Computed values

Q: What does binary-encounter-Bethe (BEB) theory on G0W0 levels//ωB97X-D3(BJ) give for gaseous Pd(allyl)H (name: (allyl)hydridopalladium) (remark: not checked against measurements)?
A: The electron-impact ionization rate coefficient (Maxwellian electrons, kT = 2 eV) is 7.5e-16 m³/s, the electron-impact ionization rate coefficient (Maxwellian electrons, kT = 3 eV) is 4.9e-15 m³/s, the electron-impact ionization rate coefficient (Maxwellian electrons, kT = 5 eV) is 2.6e-14 m³/s and the electron-impact ionization rate coefficient (Maxwellian electrons, kT = 10 eV) is 1.2e-13 m³/s.

Task: estimate the binary-encounter-Bethe (BEB) theory on G0W0 levels//ωB97X-D3(BJ) result for gaseous GeClI2 (name: chlorodiiodogermyl radical) (remark: not checked against measurements).
Answer: electron-impact ionization rate coefficient (Maxwellian electrons, kT = 2 eV) 8.5e-16 m³/s, electron-impact ionization rate coefficient (Maxwellian electrons, kT = 3 eV) 6.3e-15 m³/s, electron-impact ionization rate coefficient (Maxwellian electrons, kT = 5 eV) 3.6e-14 m³/s and electron-impact ionization rate coefficient (Maxwellian electrons, kT = 10 eV) 1.6e-13 m³/s